Calculated properties

formula & system & theory & remark & quadrupole coupling C_Q of ¹⁷O [MHz] \\
\hline
amorphous InGaZnO$_4$ with a low mass density of 4.75 g cm⁻³ & O atom (bonded to 1 In, 1 Ga and 1 Zn at 1.88 to 2.30 Å), defect-free, melt-quenched sample 8 & r2SCAN with semicore states & such values missed their lab check; a learned potential made the glass & 5.10 \\